Crystal, Symmetry, Theory, DOS(EF) (with SOC) [per eV per atom]
monoclinic CeU3Np2S6, C2/m, r²SCAN, 0.87